Ga vacancy near the interface between Al2O3 and As-terminated In0.5Ga0.5As(001), 2.4 Å into the In0.5Ga0.5As from interface 1, the upper As-terminated (001) face of In0.5Ga0.5As against Al2O3, site bonded to 4 As / HISS (remark: one site in one model; one charge is only metastable; includes a wider rearrangement of the stack; not converged with the cell's size; the same calculation in HSE06 missed its lab check) / (-1/-3) charge transition level above the VBM of In0.5Ga0.5As 0.94 eV